Task: estimate the LDA result for As substituting for Se in Mo2S2SeTe in P3m1 (1 in 4) (remark: doubtful).
Answer: net spin magnetization integrated over the cell 0.001 μ_B and highest spin magnetic moment among all atomic sites 0.000 μ_B

Q: What does MACE-MPA-0 (machine-learned potential) give for GaYO3 in No. 167?
A: The formation energy from the elements is -2.79 eV per atom.

Q: What does PBE give for the (1 1 1) surface of bcc elemental tantalum (10.4 Å thick)?
A: The electronic DOS in a window of about ±0.2 eV centered on the Fermi energy is 1.087 states/eV per atom.

Q: What does vdW-DF-C09 give for a nanosheet of SnPtSe4 in No. 12 (2 monolayers)?
A: The ionisation energy is 5.46 eV.